Computed values

- C<sub>18</sub>H<sub>4</sub>Cl<sub>4</sub>As<sub>4</sub>S<sub>4</sub> (space group P-1), P = 1 GPa: RS-DDH calculated smallest direct gap 2.046 eV
- B2 strontium oxide: hybrid DFT (HSE06) calculated smallest direct gap 4.363 eV, hole mass (harmonic mean over directions) 0.739 m_e; vs measured: SrO (NaCl type, Fm-3m): smallest direct gap 5.79 eV (single crystal, 2 K, direct gap at X point)
- C<sub>4</sub>H<sub>5</sub>N<sub>3</sub>O<sub>5</sub> (space group P-1), (001) biaxial strain, ε = +1.5%: HSE06+D3 calculated smallest direct gap 3.823 eV
- layered perovskite strontium pyroniobate (space group Cmc2<sub>1</sub>): hybrid DFT (HSE06) calculated smallest direct gap 4.355 eV; vs measured: band gap 4.1 eV ((110) layered perovskite)